r²SCAN predicts that PtPdGe2(100) [Pmn21, no. 31] (thickness t = 9.1 Å) (remark: doubtful: it includes the strain energy of another functional's geometry) has an E_surf of 1.32 J m⁻². PBE+D3(BJ) predicts that the (11-20) surface of In4AlP2As3 [R3m] (6.4 Å film) (remark: doubtful: it includes the strain energy of another functional's geometry) has an E_surf of 0.77 J m⁻². r²SCAN predicts that the (0001) surface of CaMg2Sb2 [P-3m1] (7.5 Å film) (remark: doubtful: it includes the strain energy of another functional's geometry) has an E_surf of 0.58 J m⁻². GGA-PBE predicts that the (110) surface of LaB6 [Pm-3m] (14.7 Å film) has an E_surf of 2.78 J m⁻².